DFT results

With r2SCAN, we obtain for a Cu_{i} center in monoclinic C3N2Zr8 (space group C2/m, No. 12) a binding energy of an extra copper atom to the host lattice of -1.63 eV, a volume change on inserting one Cu atom of 13.0 Å^3 and a change in total magnetic moment of the cell on adding one Cu atom of 0.00 μ_B.
With HSE06, we obtain for tetragonal Ba4O10Zr3 (space group I4/mmm, No. 139) a calculated E_g (direct) of 4.90 eV.
With r2SCANh, we obtain for MgHgSn2(SO4)6 (space group R3) a total magnetic moment per atom of 0.00 μB/atom.
With HSE06, we obtain for triclinic Ag23F8NaS8 (space group P1, No. 1) a calculated E_g (direct) of 1.38 eV.